## CH3CHCH2 adsorbed on Si-terminated PtSi(011) (axes b < a < c)
rev-vdW-DF2 results
zero-point energy change on adsorption: 0.06 eV
net Bader charge on the adsorbate: -1.11 e
work function change on adsorption (one adsorbate per 1.58 nm²): -0.36 eV
highest harmonic wavenumber of the adsorbate: 2996 cm-1

## nitrogen incorporated in place of oxygen in an amorphous oxide of In, Ga and Zn in the atomic ratio 2:2:1, at an O site originally bonded to Ga at 1.79 Å, In at 2.10 Å, In at 2.12 Å, Fermi level at the conduction band minimum, against ½N2 and ½O2
DFT-HSE06 results
remark: a learned potential made the glass; not checked against measurements, and a related check on crystals missed; one site in one model
formation energy (charge +1): 6.27 eV
formation energy (charge -1): 4.05 eV

## aqueous [TaF5(H2O)2] complex, capped octahedral, singlet
B3LYP-D4/C-PCM with 12 explicit outer waters results
mean bond length from Ta to F: 1.949 Å
mean bond length from Ta to water: 2.168 Å
number of hydrogen bonds donated to the outer waters: 4
number of hydrogen bonds accepted from the outer waters: 2

## polar orthorhombic (Pca21) ZrO2 with Y on 9.38% of the cation sites and V on 9.38% of the cation sites, stress-free, one quasi-random Zr26Y3V3O64 cell
DFT-HSE06 results
remark: the polar phase is strongly distorted
mean static permittivity (at fixed strain): 34.0
static permittivity along the long axis a (at fixed strain): 25.3
static permittivity along b (at fixed strain): 34.1
static permittivity along the polar axis c (at fixed strain): 42.4

## InGaZnO4 in P2/m, Si on Ga's site next to a vacancy of In, Ga and Zn ordered in rows, charge -1, spin 1/2, on the In site with 6 O at a mean 2.19 Å, about C1 symmetry, nucleus: In with 6 O at 2.13 to 2.23 Å, 5.1 Å from the atom with the most spin
r2SCAN on HSE06 geometries results
net spin on the atom (in its Voronoi cell): 0.000 electrons

## TlCu4S3 (thallium copper sulfide) in P4/mmm, #123, r2SCAN structure
r2SCAN+SOC + Boltzmann transport with a constant mean free path results
remark: the same calculation in r2SCAN missed its lab check; so anisotropic that a polycrystal's value can lie far from the mean
ordinary weak-field Hall coefficient at 295 K (negative if electron-like) (field along a): 6.11 ×10⁻¹⁰ m³/C
ordinary weak-field Hall coefficient at 295 K (negative if electron-like) (field along c): 7.62 ×10⁻¹⁰ m³/C
ordinary weak-field Hall coefficient at 295 K (negative if electron-like) (averaged over directions): 6.61 ×10⁻¹⁰ m³/C

## amorphous In-Ga-O with In:Ga = 1:1, O atom (bonded to 2 In and 1 Ga at 1.82 to 2.15 Å) (the lower in coupling of 2 such), defect-free, quenched sample 1
DFT-r2SCAN results
remark: such values missed their lab check; a learned potential made the glass
quadrupole coupling C_Q of ¹⁷O: 4.98 MHz
field-gradient asymmetry η: 0.68

## otherwise clean Si(001)-(2×1) surface, band of the Si-Cl stretch of Cl bonded to Si (mixed with the motion of the slab's own bonds; one mode per cell) at the reacting site before the step Cl* + H* → HCl(g) (at the two atoms of one dimer (Si-Cl and Ge-H)), 2.4 nm² cell
DFT-PBEsol results
harmonic wavenumber: 504 cm-1

## Ru substituting for Sc at the Σ5 (210)[001] symmetric tilt grain boundary in L12 Al3Sc, 2.68 solute atoms per nm²
DFT-r2SCAN results
shortest Ru-Al distance: 2.46 Å
expansion normal to the boundary, relative to the clean one: -0.05 Å

## Cu2HgSnTe4 (copper mercury tin telluride) in I-42m, #121
DFT-r2SCAN results
remark: without dispersion, so weakly bound layers or chains may lie too far apart
lattice constant a: 6.257 Å
lattice constant c: 12.367 Å
experiment: a = 6.162 Å (tetragonal)

## aqueous cleavage of the Ge-H bond of GeH(GeH3)2-H (a cluster model of germanium) by HF with HCl, 3 further explicit waters, etchant at 1 mol/L, its parts already together, direct path with no adduct
LC-ωPBE-D3(BJ)/SMD//B3LYP-D4 results
remark: this method missed its lab check
Gibbs energy of the reactant complex relative to the separated reactants (25 °C): 29.8 kJ/mol
Gibbs energy of the transition state relative to the separated reactants (Ge-F forms, Ge-H breaks and 3 H transfers, 25 °C): 126.5 kJ/mol
Gibbs energy of the product complex relative to the separated reactants (25 °C): 22.6 kJ/mol

## amorphous Ga-Zn-O with Ga:Zn = 1:1, O atom (bonded to 3 Ga; 3.09 Å from the defect) at interstitial H (charge +1; as a hydroxyl; nearest metals Ga at 2.4 Å, Ga at 2.4 Å, Ga at 2.9 Å, Ga at 3.1 Å and Ga at 3.7 Å)
HSE06 on r2SCAN geometries results
remark: such values missed their lab check; a learned potential made the glass
quadrupole coupling C_Q of ¹⁷O: 5.94 MHz

## the aqueous cleavage of the Si-O bond of SiF3-OSi(OH)3 (a cluster model of SiO2) by HO2⁻ (keeping its O-O bond), 3 further explicit waters, etchant at 1 mol/L, associative path
ωB97M-V/C-PCM//B3LYP-D4 results
remark: this method missed its lab check
Gibbs energy of the reactant complex relative to the separated reactants (25 °C): -23.0 kJ/mol
Gibbs energy of the first transition state relative to the separated reactants (Si-O forms, 25 °C): -20.3 kJ/mol
Gibbs energy of the first intermediate relative to the separated reactants (adduct, 25 °C): -18.4 kJ/mol
Gibbs energy of the second intermediate relative to the separated reactants (adduct, 25 °C): -74.1 kJ/mol
Gibbs energy of the third transition state relative to the separated reactants (Si-O forms, 25 °C): -51.5 kJ/mol
Gibbs energy of the third intermediate relative to the separated reactants (adduct, 25 °C): -58.2 kJ/mol

## indium(III) nitride (InN) in P63mc, #186, glide on (10-10) with slip vector 1/3[-12-10], between atomic planes 2.01 Å apart, under 3% compressive strain along the plane's normal, counting the work against that constant stress
DFT-r2SCAN results
slip vector length: 3.548 Å

## β-gallium(III) oxide, technetium atom occupying a gallium lattice site, on the Ga site with 6 O neighbours at a mean 2.00 Å, net spin 1 μB at charge +3 and 2 μB at charge +2, in a metastable form at charge +3
HISS results
mass-weighted displacement ΔQ between the charge states (+3/+2): 2.70 amu^½ Å
largest displacement of an atom between the charge states (+3/+2): 0.15 Å

## rhodium aluminide (RhAl) in Pm-3m, #221, glide on (110) with slip vector 1/2[1-11]
RPBE on r2SCAN geometries results
remark: not checked against measurements; the energy rises all the way to the end
unstable stacking fault energy (relaxed only along the normal): 1131 mJ/m²

## electron-impact cracking of P(SH)2 gas to P(SH)⁺ + SH + 2e⁻
B2GP-PLYP-D3(BJ)//ωB97X-D3(BJ) results
remark: not checked against measurements
thermochemical threshold energy at 0 K: 10.95 eV

## clean Cu(111) surface, reaction HfCl4 → HfCl3* + Cl* at a full inhibitor layer of acetic acid (bound by AcOH → C2H3O2* + ½ H2; 6.7 per nm²), 1.48 nm² cell, gas at 10 Pa
transition-state theory on optB88-vdW//r2SCAN+rVV10 results
remark: not checked against measurements; from a constrained structure, not a true saddle; the inhibitors move aside, over an unknown barrier; the top may be a constrained point on the way into the layer; with estimated vibrations
Arrhenius activation energy of the reaction from the adsorbed state (250 °C): 0.42 eV
log10 of the rate constant of the reaction from the adsorbed state in s⁻¹ (250 °C): 9.5
log10 of the reverse rate constant in s⁻¹ (250 °C): 0.6
log10 of the reaction probability per collision (250 °C): -0.1

## HfO2 (polar orthorhombic Pca2₁) doped with Mg on 3.12% of the cation sublattice and charge-balanced by vacancies on 1.56% of O sites, (001) film at -3% biaxial strain, one quasi-random Hf31MgO63 cell, uniform polarization reversal with oxygen crossing the cation planes, through Pbcm
DFT (LDA) results
remark: the same calculation in r2SCAN+rVV10 missed its lab check; real films switch at far lower fields
intrinsic coercive field from the path's steepest slope (forward): 21.5 MV/cm
intrinsic coercive field from the path's steepest slope (backward): 21.1 MV/cm

## single gas-phase pair of neutral N and Y atoms, lowest electronic state found, classical scattering by the repulsive part of the potential, by centre-of-mass energy
scalar-relativistic CCSD(T) results
remark: not checked against measurements
momentum-transfer cross section (at 100 eV): 2.54 Å²
momentum-transfer cross section (at 300 eV): 1.54 Å²
momentum-transfer cross section (at 1000 eV): 0.724 Å²
momentum-transfer cross section (at 3000 eV): 0.318 Å²

## bilayer of WSSe (Se-W-S from the bottom) on MoSe2 sliding from AbA BcB to AbA CaC stacking, sites lettered from the bottom, anions in capitals, strained to a common lattice
optB86b-vdW results
remark: not checked against measurements; sensitive to the choice of valence shells
interlayer binding energy (in AbA CaC stacking): 24.70 meV/Å²
sliding barrier (out of AbA CaC stacking): 15.94 meV per unit cell
sliding barrier per area (out of AbA CaC stacking): 1.733 meV/Å²
sliding barrier (out of AbA BcB stacking): 14.41 meV per unit cell
peak interlayer shear stress (out of AbA CaC stacking): 460 MPa

## α-quartz silicon dioxide in P3221, #154, selenium atom occupying an oxygen lattice site, net spin 1 μB at charge -1 and 0 μB at charge -2, in a metastable form at charge -2
DD-r2SCAN results
remark: one charge is never the lowest (negative U); it has rearranged away from the named sites; one vibration describes it poorly; such barriers missed their lab check, and real ones can be far lower
classical capture barrier from the configuration-coordinate curves (electron capture at charge -1): 0.35 eV
Marcus capture barrier (electron capture at charge -1): 0.23 eV

## gas-phase ion-pair formation e⁻ + PdCp(OH) → PdCp⁺ + OH⁻ + e⁻
B2GP-PLYP-D3(BJ)//ωB97X-D3(BJ) results
remark: not checked against measurements; a ground state's spin is unsure
thermochemical threshold energy at 0 K: 7.72 eV

## clean MgO(100) surface, surface Mg atom (bonded to 5 O, and to O of the adsorbate; 0.2 Å above the adsorbate-free surface's top heavy atom; one of 2 alike) beside intact adsorbed HCOOH, coverage 0.71 per nm²
PBEsol ΔSCF on r2SCAN+rVV10 geometries results
remark: at best metastable, as a reacted form is lower
core-level Mg 2p3/2 binding-energy shift (relative to the substrate's own line): 0.50 eV